Computed values

r²SCAN run on B2 Cs3 O6 Sc1 (001) surface [P2₁] finished: ionisation energy = 3.58 eV
r²SCAN run on Al1 Nb1 O3 (0001) surface [P6̄m2] finished: ionisation energy = 4.69 eV